Calculated properties

At the rev-vdW-DF2 level, TaZnGe₂ (P4/mmm) shows a V/N of 16.7 Å^3/atom.
According to DFT (LDA), Mg₃Te₂S (Cc) has a V/N of 28.5 Å^3/atom.
According to hybrid DFT (HSE06), Mg₃PtAl₃Ge₂ (P6̄2m) has a V/N of 17.6 Å^3/atom.
At the HISS level, Be₂Nb (P6/mmm) shows a V/N of 11.4 Å^3/atom.
At the rVV10 level, PoSe₂ (C2/m) shows a V/N of 30.3 Å^3/atom.
According to DFT (r2SCAN), Sr₂ZnTe₂F₂ (P4̄m2) (biaxially strained by +3.6% in the (100) plane) has a V/N of 25.3 Å^3/atom.
According to OFR2, MgIr₂Sn₂ (P3̄m1) (biaxially strained by -0.75% in the (112̄0) plane) has a V/N of 18.5 Å^3/atom.
At the PET-MAD-S 1.6 (machine-learned potential) level, ordered InAs₀.₈Sb₀.₂ (R3m) (uniaxially strained by -0.75% along [112̄0]) shows a V/N of 29.5 Å^3/atom.
According to DFT (r2SCAN), Li₃MoO₃F₃ (R3) (biaxially strained by -1% in the (0001) plane) has a V/N of 10.0 Å^3/atom.
According to DFT (r2SCAN), Mg3Zn4S7 (R3m) has a V/N of 20.8 Å^3/atom.
At the hybrid DFT (HSE06) level, ordered Si₀.₅Ge₀.₅ (Fmmm) (at a pressure of 2 GPa) shows a V/N of 22.0 Å^3/atom.
According to CHGNet 0.3.0 (machine-learned potential), CsNdS₂ (P6₃/mmc) has a V/N of 31.8 Å^3/atom.
At the PET-OMat-S (machine-learned potential) level, La₂YRu₃Si₆ (C2/m) shows a V/N of 18.9 Å^3/atom.
At the BEEF-vdW level, Be₃ZnSeTe₃ (Pm) shows a V/N of 23.3 Å^3/atom.
At the DFT (r2SCAN) level, Ga₂S₂Se (Cc) shows a V/N of 23.3 Å^3/atom.
At the hybrid DFT (HSE06) level, Sr₄Ir₄AlCdSi₂ (I4mm) shows a V/N of 24.2 Å^3/atom.